First-principles data

SrNb$_{2}$Sb$_{2}$O$_{9}$ [I4/mmm] | HSE06 hybrid DFT | volume 12.9 Å³/atom
LiScSi2 [Pnma] | r2SCAN meta-GGA | volume 16.7 Å³/atom